Computed values

Task: estimate the r²SCAN on r²SCAN+rVV10 geometries result for a vacuum-separated Hf0.5Zr0.5O2 (-101) slab containing 8 cation layers and constructed from the monoclinic structure (space group P21/c) (Hf planes alternating with Zr planes, H2O coverage: 4 per 35 Å² cell on each face) (remark: not checked against measurements; some molecules are loosely bound and turn easily; sensitive to the arrangement of H).
Answer: abs(E_vac(top face) − E_vac(bottom face)) 0.00 eV

Q: What does r²SCAN on r²SCAN+rVV10 geometries give for a free-standing (010) film of 6 cation layers cut from monoclinic (P21/c) ZrO2 (with 2 NH3 taken up on each face per 27 Å² cell) (remark: not checked against measurements; sensitive to the arrangement of H)?
A: The abs(E_vac(top face) − E_vac(bottom face)) is 0.01 eV.

Task: estimate the r²SCAN on r²SCAN+rVV10 geometries result for the 6-cation-layer free-standing (10-10) slab of hexagonal wurtzite GaN (P63mc) ((2×1) surface cell of 33 Å², 2 HCl adsorbed per side) (remark: not checked against measurements; sensitive to the arrangement of H).
Answer: abs(E_vac(top face) − E_vac(bottom face)) 0.00 eV

Q: What does PBEsol on r²SCAN+rVV10 geometries give for a vacuum-separated HfO2 (001) slab containing 2 cation layers and constructed from the monoclinic structure (space group P21/c) (2 H2O adsorbed on each surface per 26 Å² cell) (remark: not checked against measurements; sensitive to the arrangement of H)?
A: The abs(E_vac(top face) − E_vac(bottom face)) is 0.00 eV.